Au2ZnGeS4 (space group I-42m); r2SCAN+SOC; mean atomic volume 21.1 Å³ per atom
monoclinic HfPt₂S₆Se₂Zr (space group Cm); PET-OMAD-S+D3(BJ) (machine-learned potential); mean atomic volume 19.0 Å³ per atom